Simulation summary

| Compound | Space group | Method | Result |
|---|---|---|---|
| tetragonal GaWRh2 | No. 123 | r2SCAN | reflectivity for light of wavelength 450 nm 56 %; reflectivity for light of wavelength 550 nm 58 %; reflectivity for light of wavelength 633 nm 59 %; reflectivity for light of wavelength 650 nm 59 % |
| orthorhombic Ca4CN4 | No. 62 | r2SCAN shifted to the HSE06 gap | na(589 nm) 2.32; refractive index along the b axis at 589 nm 2.16; index of refraction along c at a wavelength of 589 nm 2.27 |
| monoclinic Ga2Au2Pd3 | No. 12 | r2SCAN | DOS at EF with SOC 0.34 per eV per atom |
| triclinic C7H6ClFN2S | No. 2 | r2SCAN+rVV10 | mean Bader basin volume V_Bader of C 9.5 Å3; mean Bader basin volume V_Bader of H 4.6 Å3; mean Bader basin volume V_Bader of N 14.9 Å3; mean Bader basin volume V_Bader of S 31.7 Å3; mean Bader basin volume V_Bader of Cl 29.6 Å3; mean Bader basin volume V_Bader of F 16.2 Å3 |
| rhombohedral Ga4Co | No. 166 | r2SCAN | incompressibility 78 GPa |
| monoclinic ZnCoLa | No. 12 | r2SCAN | electric field gradient Vzz at La 3.98 ×10²¹ V/m²; asymmetry parameter of the electric field gradient at La 0.13; magnitude of the La quadrupole coupling constant 19.8 MHz; highest La NQR frequency 4.24 MHz; electric field gradient Vzz at Co 4.96 ×10²¹ V/m²; asymmetry parameter of the electric field gradient at Co 0.39 |
| Ce2ThSi6 | P6/mmm | r2SCAN | magnetic moment 0.00 Bohr magnetons per atom |
| rhombohedral GaCu2PdSc4 | No. 166 | r2SCAN | incompressibility 99 GPa |